First-principles data

| crystal | symmetry | functional | lightness (L*) | color coordinate a* | CIE b* | colour coordinate C* (CIELAB) |
|---|---|---|---|---|---|---|
| PtSe | R-3m | r2SCAN+rVV10 | 80 | -4 | -5 | 6 |
| TiNb3V8 | P3m1, No. 156 | r2SCAN meta-GGA | 84 | -2 | 3 | 4 |
| Ag2Au2Zn | Cmc2_1, No. 36 | r2SCAN meta-GGA | 90 | 2 | 6 | 6 |
| CuAuAl | Ama2, No. 40 | r2SCAN meta-GGA | 80 | 7 | 3 | 8 |
| Y3Cu4Ga4 | Immm, No. 71 | r2SCAN meta-GGA | 73 | 3 | 0.00 | 3 |
| Mg5Ga3 | Fmmm, No. 69 | r2SCAN meta-GGA | 91 | -1 | -2 | 2 |
| V9Ir | C2/m | r2SCAN meta-GGA | 80 | 1 | 3 | 3 |
| Ba3AgGa2 | Cmmm, No. 65 | r2SCAN meta-GGA | 80 | 2 | 3 | 4 |
| ordered Hf0.5Ti1.5Ru | P4/mmm, No. 123 | r2SCAN meta-GGA | 79 | 3 | -1 | 3 |
| AgZn2 | Cmcm, No. 63 | r2SCAN meta-GGA | 82 | 1 | -6 | 6 |
| Pt7Ge | Fm-3m, No. 225 | r2SCAN meta-GGA | 84 | 0.00 | 1 | 1 |
| Sr2PtZn | Amm2, No. 38 | r2SCAN meta-GGA | 76 | -3 | 6 | 7 |
| WRhIr4 | Cmmm, No. 65 | r2SCAN meta-GGA | 86 | 0.00 | 2 | 2 |
| half-Heusler MnAuSb | - | r2SCAN meta-GGA | 75 | 0.00 | -2 | 2 |
| SrCaFeO4 | I4mm, No. 107 | r2SCAN+U | 48 | 0.00 | -15 | 15 |
| HfPt7Ge2 | I4/mmm, No. 139 | r2SCAN meta-GGA | 80 | -1 | -1 | 2 |
| Y3Zn2Si3 | Cmcm | r2SCAN meta-GGA | 74 | -3 | 1 | 3 |
| Ca2RhB10 | Pbam, No. 55 | r2SCAN meta-GGA | 69 | -4 | 6 | 7 |
| Hf4IrAs | P4/mcc, No. 124 | r2SCAN meta-GGA | 75 | 4 | 1 | 4 |
| TaW2Mo | F-43m, No. 216 | r2SCAN meta-GGA | 78 | 2 | 0.00 | 2 |
| Sc4Ni3Ru | P4/mmm, No. 123 | r2SCAN meta-GGA | 68 | 6 | -1 | 6 |
| Ca2CuAu | P2_1/m, No. 11 | r2SCAN meta-GGA | 80 | -4 | 3 | 5 |
| LiN | Immm, No. 71 | r2SCAN meta-GGA | 78 | 3 | -2 | 3 |
| Mg2GaGe | Amm2, No. 38 | r2SCAN meta-GGA | 77 | -1 | -11 | 12 |